* orthorhombic perovskite MgTiO3 (space group Pnma): SevenNet-0 (machine-learned potential) enthalpy of formation -2.92 eV atom⁻¹ [measured: MgTiO3 (trigonal, R-3): formation enthalpy -1572.6 kJ/mol (298 K)]